Computed values

Calculations on a shorted capacitor of tetragonal (P4mm) BaTiO3 (001) between O-ended IrO2(110) electrodes (11 cation planes thick, ending in TiO2, rutile IrO2 strained to fit the film, abrupt single-domain model, polarity named as it started, at the interface that the polarization points away from) with r2SCAN+rVV10 (remark: not checked against measurements; the film didn't stay uniform, so its phase and any polarization are only the starting ones) yield an area-normalised count of contacts from film titanium to electrode iridium of 11.4 per nm², a minimum Ti(film)–Ir(electrode) interatomic distance d_min of 3.28 Å and a mean contact distance d(Ti_film–Ir_electrode) of 3.38 Å.